First-principles data

Compound	Case	Theory	Remark	Thermochemical threshold energy at 0 K [eV]
gas-phase ion-pair formation e⁻ + MoMe6 → MoMe5⁺ (rearranged) + CH3⁻ + e⁻	-	B2GP-PLYP-D3(BJ)//ωB97X-D3(BJ)	not checked against measurements	7.73
the gas-phase dissociative electron attachment e⁻ + RhCl(PF3)2 → Rh(PF3)2⁻ + Cl	-	r²SCAN-D4//ωB97X-D3(BJ)	not checked against measurements	1.30
dissociative electron attachment to gas-phase C4H2 forming CH⁻ and CHCC	parent molecule: butadiyne	B2GP-PLYP-D3(BJ)//ωB97X-D3(BJ)	not checked against measurements	7.70
gas-phase ion-pair formation e⁻ + RhH(chd) → RhH⁻ + chd⁺ + e⁻	chd: 1,3-cyclohexadiene	PBE0-D3(BJ)//ωB97X-D3(BJ)	not checked against measurements; the double hybrid and the other functionals disagree	9.07
the gas-phase dissociative ionization e⁻ + HCOOH → O2CH⁺ (rearranged) + H + 2 e⁻	parent molecule: formic acid	PBE0-D3(BJ)//ωB97X-D3(BJ)	-	12.19
gas-phase dissociative electron attachment e⁻ + Ta(NEt)H3 → TaH3⁻ + NEt	-	ωB97M-V//ωB97X-D3(BJ)	not checked against measurements	5.59
WCl(OH) + Cl⁻ channel of DEA to gaseous WCl2(OH)	-	r²SCAN-D4//ωB97X-D3(BJ)	not checked against measurements; a ground state's spin is unsure	1.18
the gas-phase ion-pair formation e⁻ + NbFCl2 → NbFCl⁺ + Cl⁻ + e⁻	-	r²SCAN-D4//ωB97X-D3(BJ)	not checked against measurements	9.06
gas-phase dissociative ionization e⁻ + TeH(SMe) → Te(SMe) + H⁺ + 2 e⁻	-	B2GP-PLYP-D3(BJ)//ωB97X-D3(BJ)	not checked against measurements	16.01
dissociative electron attachment to gas-phase C2F3I forming CF2⁻ and CFI	parent molecule: trifluoroiodoethylene	CCSD(T)//ωB97X-D3(BJ)	not checked against measurements	3.51
MoI + I⁻ channel of DEA to gaseous MoI2	-	CCSD(T)//ωB97X-D3(BJ)	not checked against measurements	-0.40
gas-phase dissociative ionization e⁻ + TiCl3(NMe2) → TiCl3 + NMe2⁺ + 2 e⁻	-	r²SCAN-D4//ωB97X-D3(BJ)	not checked against measurements; a ground state's spin is unsure; the ion is taken intact, though it has a lower isomer	11.79
gas-phase dissociative ionization e⁻ + MoOCl(OtBu) → MoOCl⁺ + OtBu + 2 e⁻	-	r²SCAN-D4//ωB97X-D3(BJ)	not checked against measurements	12.55
dissociative ionization of gaseous InH3 into InH2 + H⁺ + 2 e⁻ by electron impact	-	CCSD(T)//ωB97X-D3(BJ)	not checked against measurements	16.64
process SbF(g) + e⁻ → Sb(g) + F⁺(g) + 2e⁻	-	ωB97M-V//ωB97X-D3(BJ)	not checked against measurements	21.60
dissociative ionization of gaseous CF3SH into CF2SH + F⁺ + 2 e⁻ by electron impact	parent molecule: trifluoromethanethiol	CCSD(T)//ωB97X-D3(BJ)	not checked against measurements	22.51
gas-phase dissociative ionization e⁻ + ZrCpH3 → ZrCpH2⁺ + H + 2 e⁻	-	PBE0-D3(BJ)//ωB97X-D3(BJ)	not checked against measurements	9.20
dissociative electron attachment to gas-phase SiH3(NC4H8) yielding SiH2(NC4H8)⁻ + H	ligand: pyrrolidino	B2GP-PLYP-D3(BJ)//ωB97X-D3(BJ)	not checked against measurements	2.67
the gas-phase dissociative electron attachment e⁻ + SnFI → SnF + I⁻	-	CCSD(T)//ωB97X-D3(BJ)	not checked against measurements	-0.20
electron-capture-induced dissociation of vapor-phase Ir(O2CH) into O2CH and Ir⁻	-	CCSD(T)//ωB97X-D3(BJ)	not checked against measurements; a ground state's spin is unsure	1.64
gas-phase dissociative ionization e⁻ + CH2NMe2 → CH3N(CH)CH3⁺ + H + 2 e⁻	parent molecule: dimethylaminomethyl radical	ωB97M-V//ωB97X-D3(BJ)	not checked against measurements	10.50
the gas-phase dissociative ionization e⁻ + ZnEt2(py) → ZnEt2⁺ + pyridine + 2 e⁻	py: pyridine	ωB97M-V//ωB97X-D3(BJ)	not checked against measurements	8.61
electron-impact cracking of NiI(NH2) gas to Ni(NH2)⁺ + I + 2e⁻	-	PBE0-D3(BJ)//ωB97X-D3(BJ)	not checked against measurements	10.61
dissociative electron attachment to gas-phase HfHCl3 yielding HfHCl2⁻ + Cl	-	ωB97M-V//ωB97X-D3(BJ)	not checked against measurements	4.36